Calculated properties

We ran r²SCAN on LiBiF4 (P21/c) and found that its formation energy is -2.67 eV per atom.
When Hg3Th (P63/mmc, #194) is calculated with r²SCAN, the formation energy is -0.31 eV per atom.
When full-Heusler Na2SbTl is calculated with r²SCAN+rVV10, the formation energy is -0.41 eV per atom.
We ran r²SCAN+rVV10 on Br4LiNaSb (I-4m2, #119) and found that its formation energy is -1.12 eV per atom.
When kesterite Ag2S4SnZn is calculated with r²SCAN, the formation energy is -0.50 eV per atom.
We ran r²SCAN on As2HNaSr2 (P3m1, #156) and found that its formation energy is -0.85 eV per atom.
When AsClHg3S4 (P63mc, #186) is calculated with r²SCAN, the formation energy is -0.33 eV per atom.
When As3PSi2Zn2 (Fmm2, #42) is calculated with r²SCAN, the formation energy is -0.26 eV per atom.